crystal & space group & case & functional & remark & result \\
\hline
one Co atom inserted into a silicon-rich a-SiN:H network containing 13% hydrogen & - & charge -1, Fermi level at mid-gap, mean over cells' lowest sites & HSE06 on r2SCAN geometries & not checked against measurements; the glass is a bond-switching model; this method may prefer other sites & solution energy (against a free Co atom) -2.35 eV \\
cubic niobium metal (Nb) & Im$\bar{3}$m, #229 & interstitial Cl (Cl$_{i}$), most stable site, Cl next to 6 Nb, Cl taken from Cl2 gas & PBEsol on rescaled r2SCAN geometries & not checked against measurements & solution energy (without zero-point energy) 0.83 eV; solution energy (with zero-point energy from r2SCAN) 0.88 eV \\
an extra Zr atom in amorphous Ru46W28N26 & - & relaxed from the largest voids, mean over sites & DFT (r2SCAN) & not checked against measurements; a learned potential made the glass & solution energy (against bulk Zr) -2.25 eV \\
a-HfAl$_2$O$_5$ & - & one triplet O2 molecule, at one cell's lowest site, centred 0.89 Å from the nearest atom of the undisturbed glass, closest contact O to Hf 2.43 Å & r2SCAN+rVV10 & not checked against measurements; a learned potential made the glass; bonds of the glass change; the search can miss sites where the gas takes an electron or reacts & solution energy (from the free gas, negative if bound) 0.61 eV; zero-point correction to the solution energy 0.05 eV \\
NbSi2 & P6222 & Cu on Nb's site, rich limits set by the pure elements or spontaneous vacancies, ignoring other compounds & DFT (r2SCAN) & not checked against measurements & solution energy (Nb-rich, Cu from bulk Cu) 3.59 eV; solution energy (Si-rich, Cu from bulk Cu) 1.98 eV \\
orthorhombic dinickel silicide (Ni$_2$Si) & Pnma, #62 & Ir on the Ni site (IrNi), the lowest of the inequivalent sites, rich limits set by the pure elements or spontaneous vacancies, ignoring other compounds & DFT (r2SCAN) & not checked against measurements & solution energy (Ni-rich, Ir from bulk Ir) 0.01 eV; solution energy (Si-rich, Ir from bulk Ir) -0.78 eV \\
WN & Pm-3m & In on N's site & PBEsol on r2SCAN geometries & not checked against measurements & solution energy (against bulk In and N2) 5.60 eV \\
amorphous Al$_2$SiO$_5$ with one added Rh atom & - & charge +1, Fermi level at mid-gap, mean over cells' lowest sites & PBEsol on r2SCAN geometries & not checked against measurements; a learned potential made the glass; this method may prefer other sites & solution energy (against bulk Rh) 3.29 eV; solution energy (against a free Rh atom) -3.39 eV \\
hexagonal zirconium boride (ZrB$_2$) & P6/mmm, #191 & Be on the Zr site (BeZr) & DFT (r2SCAN) & not checked against measurements; may not be converged with the cell's size & solution energy (against bulk Be and bulk Zr) 4.50 eV \\
cubic OsAl & Pm$\bar{3}$m, #221 & Cu on the Al site (CuAl), rich limits set by the pure elements or spontaneous vacancies, ignoring other compounds & RPBE on r2SCAN geometries & not checked against measurements & solution energy (Os-rich, Cu from bulk Cu) 1.29 eV; solution energy (Al-rich, Cu from bulk Cu) 2.02 eV \\
extra Ir atom in amorphous SiO$_2$ with one OH group per six Si & - & charge +2, Fermi level at mid-gap, mean over cells' lowest sites & HSE06 on r2SCAN geometries & not checked against measurements; the glass is a bond-switching model & solution energy (against a free Ir atom) -0.41 eV \\
hexagonal titanium silicocarbide (Ti$_3$SiC$_2$) & P6$_3$/mmc, #194 & Os on the Si site (OsSi) & PBEsol on r2SCAN geometries & not checked against measurements & solution energy (against bulk Os and bulk Si) 1.77 eV \\